First-principles data

crystal	symmetry	case	functional	remark	formation enthalpy [eV]
Zn3Au9La	P-1	neutral lanthanum-on-gold antisite defect (12-fold site), 26-atom cell, chemical potentials of the pure elements	SG4	doubtful: it includes the strain energy of another functional's geometry	-0.5